Q: What does rev-vdW-DF2 give for the reaction CHNH2* → NH2* + CH* on Co/Si-terminated CoSi2(110) (remark: not checked against measurements)?
A: The reaction energy (each species adsorbed separately) is -0.76 eV.

Q: What does r²SCAN + T-matrix and Boltzmann transport give for a P_O center in beta-Ga2O3 (space group C2/m) (P off-center from the threefold O site adjoining two tetrahedrally coordinated Ga, charge state +1, direction-averaged, excluding scattering by free carriers) (remark: this method missed its lab check on dopants that give free carriers; the defect's scattering is probably a little low)?
A: The threshold defect concentration (lowering the lattice thermal conductivity at 300 K by 10%) is 3.7e+19 cm⁻³ and the threshold defect concentration (lowering the lattice thermal conductivity at 300 K by 50%) is 7.6e+20 cm⁻³.

Q: What does rev-vdW-DF2 give for Cu(dmap)2 adsorbed on Al-terminated θ-CuAl2(001) precovered with 1.1 dmap per nm² (1.83 nm² cell, dmap: 1-dimethylamino-2-propoxide) (remark: the surface itself rearranges)?
A: The net Bader charge on the adsorbate is -2.18 e, the work function change on adsorption is -0.52 eV and the highest harmonic wavenumber of the adsorbate is 3044 cm-1.

Task: estimate the DFT (r2SCAN) result for a Ga atom (bonded to 5 O; 3.84 Å from the defect) at an O vacancy holding one H (charge +1; as H on metal; the missing O was bonded to 1 Ga and 3 Zn; nearest metals Ga at 1.7 Å, Zn at 2.1 Å, Zn at 2.1 Å, Zn at 2.3 Å and Ga at 3.0 Å) in amorphous In-Ga-Zn oxide (In:Ga:Zn = 1:3:2) (remark: such values missed their lab check; a learned potential made the glass).
Answer: quadrupole coupling C_Q of ⁷¹Ga -19.0 MHz and field-gradient asymmetry η 0.82

Q: What does DD-PBE0 give for interstitial H in amorphous InGaZnO4 (cooled at 3 K/ps) (168-atom sample no. 1, Fermi level at the conduction band minimum, against ½H2) (remark: a learned potential made the glass; the activation energy is too high, to judge by measurements; corrected for the glass's own relaxation)?
A: The lowest formation energy plus long-range migration barrier (charge +1) is 0.81 eV.

Task: estimate the RPBE//r²SCAN+rVV10 result for the etch reaction 1/2 La2O3(s) + 3 Hacac(g) → La(acac)3(g) + 1.5 H2O(g) of La2O3 bulk (space group P-3m1) (remark: only r2SCAN+rVV10 has a lab check's verdict).
Answer: overall reaction energy per atom removed -0.94 eV

Q: What does r²SCAN+rVV10 give for the band of the antisymmetric Si-Cl stretch of Cl bonded to Si (one mode per cell) at the reacting site after the step SiH2Cl2(g) → SiHCl2* + H* (at the two atoms of one dimer (bare Si and bare Si)) on clean (2 × 1) Si(001) surface (computational cell 2.4 nm² in area) (remark: the product may have lower forms)?
A: The harmonic wavenumber is 565 cm-1.

Q: What does rev-vdW-DF2 give for the reaction CHCHCHCHCCH* → CHCCHCHCCH* + H* on Mo(111)?
A: The C-H distance in the transition state (breaking bond) is 1.43 Å, the magnitude of the transition state's imaginary frequency (rigid slab) is 679 cm-1, the net Bader charge on the adsorbate in the transition state is -2.73 e and the zero-point correction to the forward barrier is -0.19 eV.

Task: estimate the PBEsol ΔSCF on r²SCAN+rVV10 geometries result for a surface Al atom (bonded to 3 O, and to Cl of the adsorbate; 0.5 Å above the adsorbate-free surface's top heavy atom) beside reacted SnCl4 (split into Cl3Sn (on Al and O) and Cl (on Al)) on bare α-Al2O3 (0001) substrate (surface coverage 0.73 nm⁻²) (remark: its lab check passed, but had no case like this; its calibration, in a metal, may not carry over; other products may be lower).
Answer: core-level Al 2p3/2 binding energy (from the vacuum level of the adsorbate-free surface, calibrated to one measured line) 77.78 eV

Task: estimate the RPBE//r²SCAN+rVV10 result for the reaction Sn(py)* + pyridine(g) → Sn(py)2* (py = pyridine) at a top Sn atom (originally bonded to 6 F) on (001)-oriented SnF4 surface (periodic surface cell, 1.65 nm² in area) (remark: not checked against measurements; a state may be metastable).
Answer: reaction energy of the ligand's uptake 0.48 eV

Q: What does r²SCAN-D4/SMD//B3LYP-D4 give for the aqueous-phase scission of the Si-O linkage by H3PO4 in the Si(CH3)(OH)2-OH cluster representing a low-κ SiCOH dielectric (3 added explicit waters, c(etchant) = 1 mol/L, along the associative path) (remark: this method missed its lab check)?
A: The Gibbs energy of the reactant complex relative to the separated reactants (25 °C) is 5.3 kJ/mol, the Gibbs energy of the first transition state relative to the separated reactants (Si-O forms and H transfer, 25 °C) is 65.5 kJ/mol, the Gibbs energy of the first intermediate relative to the separated reactants (adduct, 25 °C) is 49.1 kJ/mol, the Gibbs energy of the second intermediate relative to the separated reactants (adduct, 25 °C) is 57.8 kJ/mol and the Gibbs energy of the product complex relative to the separated reactants (25 °C) is -1.3 kJ/mol.

Task: estimate the r²SCAN+rVV10 result for the reaction Si-CH3 + HCl → Si-Cl + CH4 of one molecule with one Si-CH3 bond in organosilicate glass (SiCOH) with CH3/Si = 1/3 (Si30C10O55H30 model) (at one 1.84 Å bond picked for a low product, with the attacked Si bonded to 3 O and 1 C, and the leaving C to 3 H and 1 Si at angles of 111°, 111° and 111° to the bond, with the molecule beside it, before it reacts) (remark: the glass is a bond-switching model).
Answer: distance from the attacked Si to the leaving C 1.84 Å, distance from the attacked Si to the molecule's Cl 7.08 Å, distance from the molecule's Cl to the transferred H 1.29 Å and distance from the leaving C to the transferred H 5.34 Å